the aqueous cleavage of the Ti-N bond of Ti(OOH)(OH)2-NHTi(OH)3 (a cluster model of titanium nitride in peroxide) by HCl (3 more waters included explicitly, 1 mol dm⁻³ etchant with its components already associated, metal first takes up the new ligand) was studied in r2SCAN-D4/SMD//B3LYP-D4 (remark: this method missed its lab check; the change with temperature is unreliable; rough, as its top isn't a saddle; the metal has fewer neighbors than in many solids, so may react far more easily than its film; the metal may hold too few waters; ωB97M-V's barriers on metals are below measured ones; forms with a further bridge, which can be much lower, were left out), where its log10 of the Eyring rate per bond in s⁻¹ (80 °C, 1 mol/L of preassociated etchant) equals 3.5.

aqueous Si-Ge scission with OH⁻ as the etching species (Si(GeH₃)(OH)₂-GeH₃ cluster for SiGe) (6 additional explicit H₂O, etchant at 1 mol L⁻¹, associative reaction path) was studied in LC-ωPBE-D3(BJ)/SMD//B3LYP-D4 (remark: this method missed its lab check; the change with temperature is unreliable; ωB97M-V's barriers for Ge and SiGe are far above those from measured etch rates), where its log10 of the Eyring rate per bond in s⁻¹ (80 °C, 1 mol/L of etchant) equals 4.4.

OH⁻-induced Si–O bond scission in Si(CH₃)(OH)₂–OSiH₃ (low-k OSG cluster model) in aqueous solution (no further explicit waters, etchant at 1 mol/L, associative path) was studied in LC-ωPBE-D3(BJ)/SMD//B3LYP-D4 (remark: this method missed its lab check; the change with temperature is unreliable; with so few waters the barrier may be far off), where its log10 of the Eyring rate per bond in s⁻¹ (80 °C, 1 mol/L of etchant) equals 3.6.

Within LC-ωPBE-D3(BJ)/SMD//B3LYP-D4, the breaking of the Ge-Si bond in a cluster model of SiGe, GeH₂(SiH₃)-SiH₃, on reaction with F⁻ in the aqueous phase (1 extra explicit H2O, 1 M etchant, direct path, no adduct) (remark: this method missed its lab check; the change with temperature is unreliable; with so few waters the barrier may be far off; ωB97M-V's barriers for Ge and SiGe are far above those from measured etch rates) is found to have a log10 of the Eyring rate per bond in s⁻¹ (80 °C, 1 mol/L of etchant) of -10.4.

Within r2SCAN-D4/SMD//B3LYP-D4, the aqueous cleavage of the Si-O bond of SiH3-OH by water (3 further explicit waters, in pure water, associative path) (remark: this method missed its lab check; the change with temperature is unreliable) is found to have a log10 of the Eyring rate per bond in s⁻¹ (80 °C, in pure water) of -0.1 and a log10 of the Eyring rate per bond in s⁻¹ (160 °C, in pure water) of 0.9.

Within DLPNO-CCSD(T)/CBS//B3LYP-D4 plus ωB97M-V/SMD solvation, the aqueous cleavage of the Si-P bond of Si(OH)3-PH2 (a cluster model of phosphorus-doped silicon) by OH⁻ (3 further explicit waters, etchant at 1 mol/L, associative path) (remark: this method missed its lab check; the change with temperature is unreliable) is found to have a log10 of the Eyring rate per bond in s⁻¹ (80 °C, 1 mol/L of etchant) of 4.2.

Within ωB97M-V/C-PCM//B3LYP-D4, HF₂⁻-mediated Sn–O bond cleavage in the Sn(OH)₃-OSi(OH)₃ cluster model of tin silicate in aqueous solution (3 added explicit waters, c(etchant) = 1 mol/L, via initial addition of the new group to the metal) (remark: this method missed its lab check; the change with temperature is unreliable; the metal has fewer neighbors than in many solids, so may react far more easily than its film; the metal may hold too few waters; ωB97M-V's barriers on metals are below measured ones; forms with a further bridge, which can be much lower, were left out) is found to have a log10 of the Eyring rate per bond in s⁻¹ (80 °C, 1 mol/L of etchant) of 5.7.

Within PBE0-D3(BJ)/SMD//B3LYP-D4, the aqueous cleavage of the B-O bond of B(OH)2-OSi(OH)3 (a cluster model of borosilicate glass) by acid hydrolysis with H3O⁺ (2 further explicit waters, etchant at 1 mol/L, associative path) (remark: this method missed its lab check; the change with temperature is unreliable; probably too high, as the hydronium must stay beside the bond) is found to have a log10 of the Eyring rate per bond in s⁻¹ (80 °C, 1 mol/L of etchant) of 2.1 and a log10 of the Eyring rate per bond in s⁻¹ (160 °C, 1 mol/L of etchant) of 2.5.

the aqueous cleavage of the Sc-N bond of Sc(OH)F(H2O)-NHSc(OH)2(H2O) (a cluster model of ScN) by water (3 further explicit waters, in pure water, hydrolysis) was studied in LC-ωPBE-D3(BJ)/SMD//B3LYP-D4 (remark: this method missed its lab check; the change with temperature is unreliable; the metal has fewer neighbors than in many solids, so may react far more easily than its film; the metal may hold too few waters; ωB97M-V's barriers on metals are below measured ones; forms with a further bridge, which can be much lower, were left out), where its log10 of the Eyring rate per bond in s⁻¹ (80 °C, in pure water) equals 3.9 and its log10 of the Eyring rate per bond in s⁻¹ (160 °C, in pure water) equals 4.9.

Within DLPNO-CCSD(T)/CBS//B3LYP-D4 plus ωB97M-V/SMD solvation, aqueous HF₂⁻-induced Si–Si bond cleavage in SiF₃–SiH₂CH₃, a cluster model for Si:C (3 additional explicit H₂O, etchant at 1 mol L⁻¹, associative reaction path) (remark: this method missed its lab check; the change with temperature is unreliable) is found to have a log10 of the Eyring rate per bond in s⁻¹ (80 °C, 1 mol/L of etchant) of -1.8.

the cleavage of the Si-H bond of Si(GeH₃)₃-H (a cluster model of SiGe) by HF₂⁻ with NH₄⁺ in aqueous solution (1 M pre-complexed etchant, +3 explicit H2O, associative route) was studied in r2SCAN-D4/SMD//B3LYP-D4 (remark: this method missed its lab check; the change with temperature is unreliable), where its log10 of the Eyring rate per bond in s⁻¹ (80 °C, 1 mol/L of preassociated etchant) equals -0.3.

Within PBE0-D3(BJ)/SMD//B3LYP-D4, aqueous-phase Ge–O hydrolysis of Ge(OH)₃-OSiH₃, a cluster mimicking the oxide on SiGe, with H₃O⁺ as the acid (4 additional explicit H₂O, etchant at 1 mol L⁻¹, associative reaction path) (remark: this method missed its lab check; the change with temperature is unreliable; probably too high, as the hydronium must stay beside the bond) is found to have a log10 of the Eyring rate per bond in s⁻¹ (80 °C, 1 mol/L of etchant) of 3.3 and a log10 of the Eyring rate per bond in s⁻¹ (160 °C, 1 mol/L of etchant) of 3.0.

Within ωB97M-V/C-PCM//B3LYP-D4, the aqueous cleavage of the Sn-O bond of Sn(OH)3-OGa(OH)2(H2O) (a cluster model of an oxide of In, Ga, Zn or Sn, such as IGZO or ITO) by HF with H3O⁺ (3 further explicit waters, etchant at 1 mol/L, its parts already together, a path on which the metal first binds the new group) (remark: this method missed its lab check; the change with temperature is unreliable; the metal has fewer neighbors than in many solids, so may react far more easily than its film; the metal may hold too few waters; ωB97M-V's barriers on metals are below measured ones; forms with a further bridge, which can be much lower, were left out) is found to have a log10 of the Eyring rate per bond in s⁻¹ (80 °C, 1 mol/L of preassociated etchant) of 1.7.

aqueous Si-O scission with OH⁻ as the etching species (Si(OSiH₃)F₂-OSiH₃ cluster for SiO₂) (6 additional explicit H₂O, etchant at 1 mol L⁻¹, associative reaction path) was studied in PBE0-D3(BJ)/SMD//B3LYP-D4 (remark: this method missed its lab check; the change with temperature is unreliable), where its log10 of the Eyring rate per bond in s⁻¹ (80 °C, 1 mol/L of etchant) equals 2.7.

hydrolytic cleavage of the silicon–oxygen bond of the SiGe model compound SiH(GeH₃)₂-OH by H2O in an aqueous medium (pure water, 3 explicit water molecules added, via the associative pathway) was studied in r2SCAN-D4/SMD//B3LYP-D4 (remark: this method missed its lab check; the change with temperature is unreliable), where its log10 of the Eyring rate per bond in s⁻¹ (80 °C, in pure water) equals 0.1 and its log10 of the Eyring rate per bond in s⁻¹ (160 °C, in pure water) equals 0.9.

hydrolytic cleavage of the silicon–oxygen bond of the SiO₂ model compound Si(OH)₂F-OSi(OH)₃ by H2O in an aqueous medium (with 1 more explicit water, in pure H2O, adduct-forming associative path) was studied in LC-ωPBE-D3(BJ)/SMD//B3LYP-D4 (remark: this method missed its lab check; the change with temperature is unreliable), where its log10 of the Eyring rate per bond in s⁻¹ (80 °C, in pure water) equals 0.0 and its log10 of the Eyring rate per bond in s⁻¹ (160 °C, in pure water) equals 0.6.